thermal ALD growth of iridium on Ir(111) using Ir(acac)(CO)2–O2–CH3OH cycles, doses: 10 Pa for 2 s then 100 Pa for 10 s then 100 Pa for 10 s, with 5 s purges, acac: acetylacetonate | a mean-field microkinetic model on r2SCAN+rVV10//rev-vdW-DF2 (worse than guessing on published processes) (remark: this model missed its lab check; the model has no sink for the precursor's carbon, so any that stays limits growth; no growth of Ir, with solid C favoured; that may be false, as this functional puts deposition too far uphill) | net growth per cycle (GPC) of Ir at 100 °C: 0.00 atoms/nm²
Ir(acac)(CO)2/SiH3Cl thermal ALD of IrSi on Si-terminated IrSi(011) (b < a < c setting), doses: 10 Pa for 2 s then 100 Pa for 10 s, with 5 s purges, acac: acetylacetonate | a mean-field microkinetic model on r2SCAN+rVV10//rev-vdW-DF2 (worse than guessing on published processes) (remark: this model missed its lab check; growth from the precursor alone may be false; the precursor already loosens a ligand as it lands; the model has no sink for the precursor's carbon, so any that stays limits growth; some by-products' volatility is assumed; saturation is unsure, as dense layers rebuild the surface; no growth of IrSi, with solid C favoured; that may be false, as this functional puts deposition too far uphill) | net growth per cycle (GPC) of Ir at 100 °C: 0.00 atoms/nm² | net growth per cycle (GPC) of Si at 100 °C: 0.00 atoms/nm²